Computed values

When a neutral Cu-on-Hf antisite (Cu_Hf) in Cu₂HfS₄Zn [I4̄] (32-atom cell) is calculated with DFT-LDA (remark: doubtful), the net magnetic moment of the simulation cell (spin only) is 0.000 Bohr magnetons and the maximum local spin moment is 0.000 Bohr magnetons.